First-principles data

Calculations on the ligand transfer F* + AlH(CH3)2 → H* + AlF(CH3)2, which hands H to a top Si atom (originally bonded to 3 O and 1 F) on amorphous SiO2 with 4.1 F per nm² (1.45 nm² cell) with transition-state theory on RPBE//r2SCAN+rVV10 (remark: r2SCAN+rVV10 missed its lab check on barriers; a higher saddle may lie on the way; one patch of a glass that a learned potential made; the surface is metastable, as it has a lower form) yield a log10 of the rate of crossing the barrier in s⁻¹ (from the gas at 1 Torr, per free site, 150 °C) of -3.2, a log10 of the rate of crossing the barrier in s⁻¹ (from the gas at 1 Torr, per free site, 250 °C) of -2.6 and a log10 of the rate of crossing the barrier in s⁻¹ (from the gas at 1 Torr, per free site, 350 °C) of -2.1.
With transition-state theory on RPBE//r2SCAN+rVV10, we obtain for the reaction S-H* + InMe3 → S-InMe2* + CH4 (first ligand exchange) on Ge(100)-(2×1) with SH-Ge-Ge-H dimers, all oriented the same way along the row (1.28 nm² surface cell) (remark: r2SCAN+rVV10 missed its lab check on barriers) a log10 of the rate of crossing the barrier in s⁻¹ (from the gas at 1 Torr, per free site, 100 °C) of -11.2, a log10 of the rate of crossing the barrier in s⁻¹ (from the gas at 1 Torr, per free site, 200 °C) of -9.0, a log10 of the rate of crossing the barrier in s⁻¹ (from the gas at 1 Torr, per free site, 300 °C) of -7.5 and a log10 of the rate of crossing the barrier in s⁻¹ (from the gas at 1 Torr, per free site, 400 °C) of -6.4.
With transition-state theory on ωB97M-V//r2SCAN+rVV10, we obtain for the ligand transfer F* + SiHCl(CH3)2 → H* + SiFCl(CH3)2, which hands H to a top Al atom (originally bonded to 5 F) on 5-fold site of α-AlF3(01-12) (1.92 nm² surface cell) (remark: r2SCAN+rVV10 missed its lab check on barriers; a lower path may exist) a log10 of the rate of crossing the barrier in s⁻¹ (from the gas at 1 Torr, per free site, 150 °C) of -12.4, a log10 of the rate of crossing the barrier in s⁻¹ (from the gas at 1 Torr, per free site, 250 °C) of -10.1, a log10 of the rate of crossing the barrier in s⁻¹ (from the gas at 1 Torr, per free site, 350 °C) of -8.5, a log10 of the rate constant of crossing the barrier in s⁻¹ (from the adsorbed state, 150 °C) of -11.2, a log10 of the rate constant of crossing the barrier in s⁻¹ (from the adsorbed state, 250 °C) of -6.7 and a log10 of the rate constant of crossing the barrier in s⁻¹ (from the adsorbed state, 350 °C) of -3.7.
Calculations on the etch step (*GeH)(*Si)2Si(OH) + HCl(g) → (*GeH)(*Si)2SiCl + H2O(g) (HCl replacing OH) on Si0.5Ge0.5(100) with each Si–Ge dimer capped by OH at Si and H at Ge, alternating sides along the row (Si site, nearest neighbors before the step: O 1.66 Å, Si 2.35 Å, Si 2.36 Å, Ge 2.47 Å, bond broken: 1.66 Å, cell area: 1.22 nm²) with transition-state theory on HSE06-D3(BJ)//r2SCAN+rVV10 (remark: r2SCAN+rVV10 missed its lab check on barriers; one random arrangement of the alloy) yield a log10 of the rate of crossing the barrier in s⁻¹ (from the gas at 1 Torr, per free site, 25 °C) of -5.3, a log10 of the rate of crossing the barrier in s⁻¹ (from the gas at 1 Torr, per free site, 250 °C) of -2.0, a log10 of the rate of crossing the barrier in s⁻¹ (from the gas at 1 Torr, per free site, 600 °C) of -0.2, a log10 of the rate constant of crossing the barrier in s⁻¹ (from the adsorbed state, 25 °C) of -2.7, a log10 of the rate constant of crossing the barrier in s⁻¹ (from the adsorbed state, 250 °C) of 3.7 and a log10 of the rate constant of crossing the barrier in s⁻¹ (from the adsorbed state, 600 °C) of 7.0.
With transition-state theory on HSE06-D3(BJ)//r2SCAN+rVV10, we obtain for the etch step (*N)(*O)2Si(NH2) + HF(g) → (*N)(*O)SiF(NH2) + *OH (HF breaking the Si-O back bond, with a neighbouring group of the surface as the proton's relay) on a-Si2N2O slab carrying 1.7 NH2, 3.4 OH and 3.4 NH per nm² of surface (cleavage of the 1.63 Å bond of the Si initially coordinated by O at 1.63 and 1.64 Å and N at 1.71 and 1.72 Å, cell area 1.18 nm²) (remark: r2SCAN+rVV10 missed its lab check on barriers; its edge-sharing tetrahedra may be unusually reactive; one patch of a glass that a learned potential made; one site of one small amorphous model; the surface is metastable, as it has a lower form) a log10 of the rate of crossing the barrier in s⁻¹ (from the gas at 1 Torr, per free site, 250 °C) of -7.9, a log10 of the rate of crossing the barrier in s⁻¹ (from the gas at 1 Torr, per free site, 600 °C) of -3.9, a log10 of the rate constant of crossing the barrier in s⁻¹ (from the adsorbed state, 25 °C) of -19.4, a log10 of the rate constant of crossing the barrier in s⁻¹ (from the adsorbed state, 250 °C) of -5.4 and a log10 of the rate constant of crossing the barrier in s⁻¹ (from the adsorbed state, 600 °C) of 2.1.
Calculations on the reaction N-SiF3* + NH3 → N-SiF2(NH2)* + HF (co-reactant's ligand exchange; following N-H* + SiF4 → N-SiF3* + HF; the grafted Si is bonded to one NH of the surface) on β-Si3N4(0001) functionalized with 6.0 NH2 and 6.0 NH per square nanometer (1.50 nm² supercell) with transition-state theory on rev-vdW-DF2//r2SCAN+rVV10 (remark: r2SCAN+rVV10 missed its lab check on barriers; the products lie above the transition state) yield a log10 of the rate of crossing the barrier in s⁻¹ (from the gas at 1 Torr, per free site, 100 °C) of -2.3, a log10 of the rate of crossing the barrier in s⁻¹ (from the gas at 1 Torr, per free site, 200 °C) of -1.6, a log10 of the rate of crossing the barrier in s⁻¹ (from the gas at 1 Torr, per free site, 300 °C) of -1.1, a log10 of the rate of crossing the barrier in s⁻¹ (from the gas at 1 Torr, per free site, 400 °C) of -0.7, a log10 of the rate constant of crossing the barrier in s⁻¹ (from the adsorbed state, 100 °C) of 4.3 and a log10 of the rate constant of crossing the barrier in s⁻¹ (from the adsorbed state, 200 °C) of 6.1.
With transition-state theory on HSE06-D3(BJ)//r2SCAN+rVV10 with a ωB97M-V cluster correction, we obtain for the etch step (*Si)2(*SiH)Si• + CH3Cl(g) → (*Si)2(*SiH)SiCl + CH3(g) (the dangling bond taking Cl from CH3Cl) on Si(100)-(2×1):H with one H per dimer atom (1.18 nm² surface cell) (remark: r2SCAN+rVV10 missed its lab check on barriers; semilocal DFT tends to lower or remove radicals' barriers) a log10 of the rate of crossing the barrier in s⁻¹ (from the gas at 1 Torr, per free site, 25 °C) of -2.5, a log10 of the rate of crossing the barrier in s⁻¹ (from the gas at 1 Torr, per free site, 250 °C) of 0.2, a log10 of the rate of crossing the barrier in s⁻¹ (from the gas at 1 Torr, per free site, 600 °C) of 1.9, a log10 of the rate constant of crossing the barrier in s⁻¹ (from the adsorbed state, 25 °C) of 3.0, a log10 of the rate constant of crossing the barrier in s⁻¹ (from the adsorbed state, 250 °C) of 7.1 and a log10 of the rate constant of crossing the barrier in s⁻¹ (from the adsorbed state, 600 °C) of 9.4.
Calculations on the ligand transfer F* + Htfac → tfac* + HF (tfac = trifluoroacetylacetonate), which hands tfac to a top Hf atom (originally bonded to 5 F and 3 O) on fluorinated monoclinic HfO2(-111), with 18.3 F per nm² (1.31 nm² cell) with transition-state theory on ωB97M-V//r2SCAN+rVV10 (remark: r2SCAN+rVV10 missed its lab check on barriers; the barrier may be largely the molecule's release from another site; the starting site has a lower form; the surface is metastable, as it has a lower form) yield a log10 of the rate of crossing the barrier in s⁻¹ (from the gas at 1 Torr, per free site, 150 °C) of -5.6, a log10 of the rate of crossing the barrier in s⁻¹ (from the gas at 1 Torr, per free site, 250 °C) of -4.6, a log10 of the rate of crossing the barrier in s⁻¹ (from the gas at 1 Torr, per free site, 350 °C) of -3.9, a log10 of the rate constant of crossing the barrier in s⁻¹ (from the adsorbed state, 150 °C) of -5.0, a log10 of the rate constant of crossing the barrier in s⁻¹ (from the adsorbed state, 250 °C) of -1.6 and a log10 of the rate constant of crossing the barrier in s⁻¹ (from the adsorbed state, 350 °C) of 0.7.